First-principles data

## reaction Ru(CH2CHCHCH2)(PhEt)* + O* → Ru(PhEt)* + CH2CHCHCH2O* on Ru(0001), PhEt: ethylbenzene
rev-vdW-DF2 results
remark: this method puts whole depositions too far uphill
reaction energy (each species adsorbed separately): 0.18 eV

## amorphous InGaZnO4 generated with a cooling rate of 270 K/ps, O atom (bonded to 3 In and 1 Zn; 3.61 Å from the defect) at interstitial H (charge +1; as a hydroxyl; nearest metals Zn at 2.5 Å, Ga at 2.6 Å, In at 2.6 Å, Zn at 2.9 Å and In at 3.1 Å)
r2SCAN meta-GGA results
remark: such values missed their lab check; a learned potential made the glass
quadrupole coupling C_Q of ¹⁷O: 1.45 MHz
field-gradient asymmetry η: 0.52

## silicon, single vacancy neighboring a substitutional sulfur atom, charge +1, spin 1/2, about Cs symmetry, nucleus: Si with 4 Si at 2.35 to 2.36 Å, 3.81 Å from the atom with the most spin
HSE06 hybrid DFT results
remark: the isotropic part lacks core polarization
principal ²⁹Si hyperfine value (smallest in size): -20.5 MHz
principal ²⁹Si hyperfine value (middle in size): -21.4 MHz
principal ²⁹Si hyperfine value (largest in size): -35.2 MHz

## alpha-quartz silicon dioxide in P3221, hydrogen interstitial neighboring a germanium-for-silicon substitution, charge 0, spin 1/2, about C1 symmetry, nucleus: Si with 4 O at 1.60 to 1.61 Å, 3.21 Å from the atom with the most spin
r2SCAN on HSE06 geometries results
remark: this charge is never the stable one; the isotropic part lacks core polarization
isotropic ²⁹Si hyperfine coupling a: -14.6 MHz
axial ²⁹Si hyperfine coupling b (A∥ = a + 2b): -1.66 MHz

## a-HfO2 (6.7 OH/nm²), reaction O-H* + Hf(MeCp)2Me(OMe) → O-Hf(MeCp)2Me* + MeOH (Hf(MeCp)2Me(OMe) = methoxo(methyl)bis(methylcyclopentadienyl)hafnium) at a full inhibitor layer of butylphosphonic acid (bound by BuPO3H2 + OH* → PC4H10O3* + H2O; 3.3 per nm²), less one molecule per cell,, 1.19 nm² supercell, gas pressure 10 Pa
transition-state theory on optB88-vdW//r2SCAN+rVV10 results
remark: not checked against measurements; a product has no bond to the surface, and might desorb; from a constrained structure, not a true saddle; one patch of a glass that a learned potential made; with estimated vibrations
log10 of the net rate per site in s⁻¹, ignoring competing reactions (150 °C): -0.9
log10 of the net rate per site in s⁻¹, ignoring competing reactions (250 °C): 0.2
log10 of the net rate per site in s⁻¹, ignoring competing reactions (350 °C): -0.5

## gas-phase dissociative ionization e⁻ + IrCp(py) → Ir(py) + Cp⁺ + 2 e⁻, py: pyridine
B2GP-PLYP-D3(BJ)//ωB97X-D3(BJ) results
remark: not checked against measurements; spin-contaminated
thermochemical threshold energy at 0 K: 13.62 eV

## gas-phase oxidative addition Ru(C2H5)Cp(CO) + NH3 → RuH(C2H5)(NH2)Cp(CO)
transition-state theory with Eckart tunneling on ωB97M-V//ωB97X-D3(BJ) results
remark: this method missed its lab check on rates; may be far slower at low pressure
log10 of the reaction probability per collision (100 °C, high-pressure limit): -19.2
log10 of the reaction probability per collision (200 °C, high-pressure limit): -16.1
log10 of the reaction probability per collision (300 °C, high-pressure limit): -14.0
log10 of the reaction probability per collision (400 °C, high-pressure limit): -12.5

## C in Fd-3m, Sr on C's site, charge -1, 1 unpaired electron, no free-carrier scattering
r2SCAN + T-matrix and Boltzmann transport results
remark: this method missed its lab check on dopants that give free carriers; leaves out scattering by the defect's spin or reorientation; its structure depends on the supercell's size
lattice thermal conductivity at 300 K (1e17 defects/cm³): 2310 W/(m K)
lattice thermal conductivity at 300 K (1e18 defects/cm³): 2110 W/(m K)
lattice thermal conductivity at 300 K (1e19 defects/cm³): 1310 W/(m K)
lattice thermal conductivity at 300 K (1e20 defects/cm³): 364 W/(m K)

## WC in P-6m2, H trapped at a vacancy of W
r2SCAN meta-GGA results
remark: not checked against measurements
log10 of the vacancies per host atom needed to trap half of the H (100 °C): -13.4
log10 of the vacancies per host atom needed to trap half of the H (400 °C): -7.9
log10 of the vacancies per host atom needed to trap half of the H (800 °C): -5.3

## brookite TiO2:Ge (7 Ge_Ti in 8 f.u.), single SQS, zero stress, space group P1
r2SCAN+rVV10 results
remark: not checked against measurements; the brookite cell's phonons weren't tested
shortest lattice constant: 5.009 Å
middle lattice constant: 5.305 Å
longest lattice constant: 8.837 Å
volume per formula unit: 29.35 Å³
largest displacement from an ideal site: 0.08 Å

## fluorine at a Σ5 (001) twist boundary in body-centered cubic molybdenum, interstitial, 2.01 solute atoms/nm²
r2SCAN + Landauer transport results
remark: this method missed its lab check on pure metals' clean boundaries; may not be converged
specific resistance added to the clean boundary's: 0.27 fΩ m²
specific resistance: 1.39 fΩ m²
mean electron reflection probability: 63.2 %
Landauer conductance per area: 0.4550 ×10¹⁵ S/m²

## isolated Sc⁰–Sn⁰ atom pair, state: lowest found, energy reference: free atoms
scalar-relativistic PBE0 results
remark: not checked against measurements
interaction energy (0.25 Å apart): 10763.9 eV
interaction energy (0.3 Å apart): 7027.2 eV
interaction energy (0.35 Å apart): 4734.9 eV
interaction energy (0.4 Å apart): 3321.3 eV
interaction energy (0.45 Å apart): 2407.5 eV
interaction energy (0.5 Å apart): 1797.0 eV